DFT results

Compound	System	Functional	Remark	Direct multiphonon capture cross-section at 300 K (hole capture at charge 0) [cm²]
baddeleyite-type HfO₂	O self-interstitial (Oᵢ), net magnetization 1 μB (q = +1), 0 μB (q = 0)	r2SCAN + one-dimensional multiphonon theory with HSE06 coupling	one vibration describes it poorly; the host also self-traps holes; from an extrapolated curve; near or past the s-wave limit, so it only shows fast capture; such values missed their lab check badly, and real capture can be far faster	1.6e-17